- zinc blende ZnS: DD-r2SCANH with spin-orbit coupling calculated electronic band gap 3.97 eV; vs experimental value: band gap = 3.6 eV (sphalerite, at Γ)
- Mg3CrN4 [Pmn2_1]: DD-r2SCANH DD-r²SCANH Eg(min. direct) − Eg(fundamental) 0.15 eV
- Nb2PdSe6 [C2/m]: r2SCAN+rVV10 net magnetic moment μ 0.00 μB per atom
- Tb4TeS3(10-12) surface [P6_3/mmc]: r2SCAN+rVV10 work function 3.19 eV
- CsZr2(AsO4)3 [R-3c]: HSE06 net magnetic moment μ 0.00 μB per atom
- SrO3 [Aea2]: r2SCAN mass per unit volume 3.95 g/cm³, decomposition energy (negative if stable) 73 meV per atom, cohesive energy (E_coh) 4.06 eV per atom
- HfNiBi [F-43m]: r2SCAN+rVV10 formation enthalpy -0.25 eV per atom
- TmBiO3 [R3c]: DD-r2SCANH (remark: 4f levels left out) calculated electronic band gap 4.94 eV